DFT results

| formula | case | method | remark | C_Q(¹⁷O) [MHz] |
|---|---|---|---|---|
| In-Zn-O in the amorphous phase (In:Zn at. ratio 1:1) | O atom (bonded to 1 In and 3 Zn; 3.92 Å from the defect) at an O vacancy with one H 4.6 Å away (charge -1; as H on metal; the missing O was bonded to 3 In and 1 Zn; the metals nearest to the vacant site are In at 1.7 Å, In at 2.3 Å, In at 2.5 Å, In at 2.5 Å and Zn at 3.5 Å) | HSE06 on r²SCAN geometries | such values missed their lab check; a learned potential made the glass; it may ionize in a larger cell; metals trap two of the electrons, and in HSE06 such forms are almost never as stable as charge +1; the sign means little, as η is near 1 | -2.58 |